Computed values

With HSE, we obtain for Cu on Si's site in 4H-SiC (P63mc) (4H polytype, charge +1, spin 1, on the hexagonal site of Si, about C1 symmetry, nucleus: C with 3 Si at 1.87 to 1.90 Å and 1 Cu at 2.00 Å, 3.3 Å from the atom with the most spin) a principal ¹³C hyperfine value (smallest in size) of 3.72 MHz, a principal ¹³C hyperfine value (middle in size) of 7.31 MHz, a principal ¹³C hyperfine value (largest in size) of 42.6 MHz and a core-polarization part of the isotropic ¹³C hyperfine coupling of -14.9 MHz.